First-principles data

crystal	space group	system	theory	remark	result
Cr2Pt6B	-	thin film exposing the (111) face, ≈14-Å-thick layer with the outermost Cr substituted by Mo, indices in the ordered crystal's lattice basis	GGA-PBEsol	-	mean NN distance 2.234 angstrom; vertical height h between the lowest and highest atoms 11.80 angstrom; distance from a substituted site to the nearest host atom in the film 2.710 angstrom
RuIrO4	I41md	(110) face, 8.9 Å thin film	r2SCAN meta-GGA	-	mean NN distance 1.924 angstrom; distance between the top and bottom atomic planes of the slab 8.620 angstrom; smallest interatomic separation 1.891 angstrom
Cs2IrOCl5	Cmcm	(001) face, 17.3 Å thin film	HSE06 hybrid DFT	-	mean NN distance 2.491 angstrom; distance between the top and bottom atomic planes of the slab 16.36 angstrom; smallest interatomic separation 1.762 angstrom
Co4NiAl5	P4/mmm	(110) surface, 6.0 Å film	r2SCAN meta-GGA	-	mean NN distance 2.415 angstrom; distance between the top and bottom atomic planes of the slab 4.219 angstrom; smallest interatomic separation 2.369 angstrom
GaSn2Sb	I-42d	(110) face, 9.0 Å thin film	r2SCAN meta-GGA	-	mean NN distance 2.704 angstrom; distance between the top and bottom atomic planes of the slab 7.717 angstrom; smallest interatomic separation 2.620 angstrom
NiAs-type nickel sulphide	-	(10-10) face, 5.9 Å thin film	r2SCAN meta-GGA	-	mean NN distance 2.301 angstrom; distance between the top and bottom atomic planes of the slab 4.746 angstrom; smallest interatomic separation 2.283 angstrom
Ga2AlAs3	Cc	(010) surface, 3.5 Å film	HSE06 hybrid DFT	-	mean NN distance 2.401 angstrom; distance between the top and bottom atomic planes of the slab 1.780 angstrom; smallest interatomic separation 2.398 angstrom
Ba2HfOS3	Immm	(010) face, 12.4 Å thin film	HSE06 hybrid DFT	-	mean NN distance 2.581 angstrom; distance between the top and bottom atomic planes of the slab 10.36 angstrom; smallest interatomic separation 2.065 angstrom
Hf2RuSi2	C2/m	(010) surface, 4.0 Å film	r2SCAN meta-GGA	-	mean NN distance 2.520 angstrom; distance between the top and bottom atomic planes of the slab 2.633 angstrom; smallest interatomic separation 2.406 angstrom
MgAg3In3	R-3	(10-11) face, 12.7 Å thin film	r2SCAN meta-GGA	-	mean NN distance 2.782 angstrom; distance between the top and bottom atomic planes of the slab 11.60 angstrom; smallest interatomic separation 2.712 angstrom
Ta8Pd	-	thin film exposing the (100) face, approximately 10 Å thick, with Nb on the outermost Ta sites	GGA-PBEsol	-	mean NN distance 2.709 angstrom; vertical height h between the lowest and highest atoms 7.822 angstrom; distance from a substituted site to the nearest host atom in the film 2.760 angstrom
IrO3 (iridium(VI) oxide)	R-3c	(11-20) face, 9.6 Å thin film	r2SCAN meta-GGA	-	mean NN distance 1.838 angstrom; distance between the top and bottom atomic planes of the slab 10.20 angstrom; smallest interatomic separation 1.722 angstrom
NbMo4	-	(010) film, about 9 Å thick ({110} on the underlying cubic axes), with Re for the outermost Mo	GGA-PBEsol	-	mean NN distance 2.639 angstrom; vertical height h between the lowest and highest atoms 6.934 angstrom; distance from a substituted site to the nearest host atom in the film 2.605 angstrom
PdNi7	R-3m	(11-20) face, 5.0 Å thin film	GGA-PBEsol	-	mean NN distance 2.380 angstrom; distance between the top and bottom atomic planes of the slab 4.237 angstrom; smallest interatomic separation 2.344 angstrom
K2Pd3Se4	Fmmm	(110) surface, 10.9 Å film	r2SCAN meta-GGA	-	mean NN distance 2.638 angstrom; distance between the top and bottom atomic planes of the slab 9.178 angstrom; smallest interatomic separation 2.391 angstrom
NbWMo	C2/m	(110) face, 7.8 Å thin film	r2SCAN meta-GGA	-	mean NN distance 2.618 angstrom; distance between the top and bottom atomic planes of the slab 6.369 angstrom; smallest interatomic separation 2.539 angstrom
La2YO3	P-3m1	(10-10) face, 12.1 Å thin film	r2SCAN meta-GGA	-	mean NN distance 2.367 angstrom; distance between the top and bottom atomic planes of the slab 11.20 angstrom; smallest interatomic separation 2.172 angstrom
HfPtSi2	Pmn21	(010) face, 17.1 Å thin film	r2SCAN meta-GGA	-	mean NN distance 2.525 angstrom; distance between the top and bottom atomic planes of the slab 16.13 angstrom; smallest interatomic separation 2.350 angstrom
Cd3SSeTe	Imm2	(100) surface, 4.4 Å film	r2SCAN meta-GGA	-	mean NN distance 2.559 angstrom; distance between the top and bottom atomic planes of the slab 4.100 angstrom; smallest interatomic separation 2.462 angstrom
CoAu5	-	thin film exposing the (101) face, approx. thickness: 11 Å, orientation: {331} (parent cubic basis), substitution: Ni for outermost Au	GGA-PBEsol	-	mean NN distance 2.543 angstrom; vertical height h between the lowest and highest atoms 9.414 angstrom; distance from a substituted site to the nearest host atom in the film 2.369 angstrom
AuCu	I41/amd	(110) face, 12.0 Å thin film	r2SCAN meta-GGA	-	mean NN distance 2.638 angstrom; distance between the top and bottom atomic planes of the slab 10.63 angstrom; smallest interatomic separation 2.554 angstrom
NbNiGe	Pnma	(010) face, 3.7 Å thin film	r2SCAN meta-GGA	-	mean NN distance 2.429 angstrom; distance between the top and bottom atomic planes of the slab 2.441 angstrom; smallest interatomic separation 2.413 angstrom
Pb2CdS3	Immm	(100) surface, 6.0 Å film	r2SCAN meta-GGA	-	mean NN distance 2.783 angstrom; distance between the top and bottom atomic planes of the slab 4.068 angstrom; smallest interatomic separation 2.674 angstrom
Ti3Nb	Amm2	(010) surface, 6.3 Å film	r2SCAN meta-GGA	-	mean NN distance 2.704 angstrom; distance between the top and bottom atomic planes of the slab 4.520 angstrom; smallest interatomic separation 2.693 angstrom
LaNi2Zn5	Immm	(010) face, 10.8 Å thin film	r2SCAN meta-GGA	-	mean NN distance 2.479 angstrom; distance between the top and bottom atomic planes of the slab 9.539 angstrom; smallest interatomic separation 2.362 angstrom
HfGeO4 (hafnium germanate)	I41/amd	(100) face, 10.0 Å thin film	HSE06 hybrid DFT	-	mean NN distance 1.807 angstrom; distance between the top and bottom atomic planes of the slab 9.084 angstrom; smallest interatomic separation 1.730 angstrom
NpIr2Si2	P4/nmm	(100) surface, 4.1 Å film	GGA-PBEsol	not the ground state	mean NN distance 2.446 angstrom; distance between the top and bottom atomic planes of the slab 2.637 angstrom; smallest interatomic separation 2.359 angstrom
Ga4NP3	P3m1	(11-20) face, 5.5 Å thin film	r2SCAN meta-GGA	-	mean NN distance 2.160 angstrom; distance between the top and bottom atomic planes of the slab 4.264 angstrom; smallest interatomic separation 1.852 angstrom
Pt2Au	I4/mmm	(100) face, 5.6 Å thin film	GGA-PBEsol	-	mean NN distance 2.683 angstrom; distance between the top and bottom atomic planes of the slab 4.045 angstrom; smallest interatomic separation 2.655 angstrom
Sr3SeTe2	Immm	(010) face, 13.0 Å thin film	HSE06 hybrid DFT	-	mean NN distance 3.205 angstrom; distance between the top and bottom atomic planes of the slab 10.13 angstrom; smallest interatomic separation 3.127 angstrom
Zr3CP	Cmcm	(100) face, 5.2 Å thin film	r2SCAN meta-GGA	-	mean NN distance 2.320 angstrom; distance between the top and bottom atomic planes of the slab 3.673 angstrom; smallest interatomic separation 2.229 angstrom
ScPd	-	thin film exposing the (110) face, approximately 9 Å thick, with Zr on the outermost Sc sites	GGA-PBEsol	-	mean NN distance 2.659 angstrom; vertical height h between the lowest and highest atoms 8.126 angstrom; distance from a substituted site to the nearest host atom in the film 2.613 angstrom